Within r2SCAN+rVV10//rev-vdW-DF2, CH3CH(CH2)CH3 detachment on Al/Ni-terminated NiAl(110) (Al(CH3CH(CH2)CH3)(acac) → Al(acac) + CH3CH(CH2)CH3, all species adsorbed) (acac: acetylacetonate) (remark: the same calculation in rev-vdW-DF2 missed its lab check) is found to have an ETS − EIS, with the adsorbed reactant as initial state of 0.92 eV.

the reaction CN* → C* + N* on Si-terminated C54-TiSi2(111) was studied in rev-vdW-DF2 (remark: this method missed its lab check; the surface itself rearranges), where its ETS − EIS, with the adsorbed reactant as initial state equals 1.05 eV.